Simulation summary

- bare Pd(111) surface, surface Pd atom (bonded to 9 Pd, and to Cl of the adsorbate; level with the adsorbate-free surface's top heavy atom; one of 2 alike) beside reacted HCl (split into Cl (on Pd) and H (on Pd)), 0.95 nm⁻² coverage: RPBE ΔSCF on r2SCAN+rVV10 geometries (remark: other products may be lower) Pd 3d5/2 BE (vs. EF, one-point calibration to experiment) 335.01 eV, Pd 3d5/2 BE shift from the substrate signal -0.07 eV
- layered hexagonal phase of AlN containing calcium at 16.7% and tin at 16.7% of the cation sites, constrained to stay flat, 0 GPa, Al32Ca8Sn8N48 quasirandom supercell, single configuration: LDA (remark: the same calculation in HSE06 missed its lab check) theoretical energy band gap (counting any defect levels) 0.93 eV
- Si on Zr's site in amorphous Zr41Si11N48, mean over sites: RPBE on r2SCAN geometries (remark: not checked against measurements; a learned potential made the glass; sites were chosen for an easy hop of the host's atom) barrier to jump into a neighbouring Zr vacancy 1.46 eV
- layered hexagonal (held flat) Zn0.67Mg0.33O with Sr on 16.7% of the cation sites, stress-free, one quasi-random Zn24Mg16Sr8O48 cell: LDA (remark: not checked against measurements) total energy difference with respect to the wurtzite phase 62.5 meV per formula unit
- cubic diamond (carbon), Na_C, charge -1, spin 1, about C2v symmetry, nucleus: C with 3 C at 1.47 Å and 1 Na at 1.93 Å, 3.09 Å from the atom with the most spin, mean of 2 alike: HSE06 principal ¹³C hyperfine coupling constant of smallest magnitude 5.00 MHz, ¹³C hyperfine principal value A2 (intermediate in magnitude) 5.18 MHz, A(¹³C) principal value (largest in magnitude) 27.6 MHz, core contribution to A_iso(¹³C) -8.53 MHz
- trinickel silicide (Ni3Si) (space group Pm-3m, cubic), vacancy-assisted Cd migration, on the Ni sublattice, in a pair with one Ni vacancy: r2SCAN (remark: not checked against measurements) impurity–vacancy binding energy (positive if attractive) 0.48 eV
- (001) BaTiO3/BaSnO3 perovskite SL, 3 and 1 cation planes in turn, stress-free, space group Amm2, pseudocubic axes a ≤ b, single domain at 0 K and fixed strain: PBEsol (remark: the same calculation in r2SCAN+rVV10 missed its lab check; the cell is polar, so this may be a frozen ferroelectric's response) minimum principal static relative permittivity 23.7, intermediate principal component of the diagonalized static dielectric tensor 34.8, largest principal zero-frequency dielectric constant 53.7
- Pb substituting for Al at the Σ9 (221)[1-10] symmetric tilt grain boundary in fcc Al, one Pb atom per 0.48 nm² of boundary, pulled along its normal at 0 K with the lateral lattice held, 80-site bicrystal 5.6 Å across at its narrowest with boundaries 14 Å apart: PBEsol (remark: not checked against measurements; a rearranged structure's, as it gave way in part first, so it may depend much on the loading steps; usually a few % past an instability) theoretical tensile strength (peak normal stress) 9.0 GPa